1. the reaction CH3CNHCH* → CH3CNCH* + H* on Ir(111): RPBE//rev-vdW-DF2 activation energy from the adsorbed reactant 2.07 eV
2. Hf$_{0.5}$Zr$_{0.5}$O$_2$ (Pca2₁) doped with Ti at 6.25% of the cation sublattice, uniform cation-plane-crossing switching path through Pbcm (oxygen crosses), (001) film, ε$_{biax}$ = -3%, one quasirandom Hf$_{15}$Zr$_{15}$Ti$_2$O$_{64}$ cell: LDA (remark: not checked against measurements) activation barrier for ferroelectric switching 95.1 meV per formula unit, energy offset of the reversed-polarization state from the starting state, without dopant migration 0.3 meV per formula unit, spontaneous polarisation along c, taken as half the switched charge 65.6 μC cm⁻²
3. 4H-SiC, Si-site W ($\mathrm{W_{Si}}$), 4H polytype, charge +1, spin 1/2, on the quasi-cubic site of Si, about Cs symmetry, nucleus: Si with 4 C at 1.87 to 1.90 Å, 3.09 Å from the atom with the most spin: PBEsol on HSE06 geometries site spin magnetisation (Voronoi-cell integration) 0.024 electrons
4. elementary step WBr5(ads) + H(ads) → WBr4(ads) + HBr(ads) on tetragonal WSi2(112) with Si termination: harmonic transition-state theory on RPBE//rev-vdW-DF2 200 °C forward rate constant per site at unit coverages, log10(k/s⁻¹) -7.0, 300 °C forward rate constant per site at unit coverages, log10(k/s⁻¹) -3.4, 400 °C forward rate constant per site at unit coverages, log10(k/s⁻¹) -0.8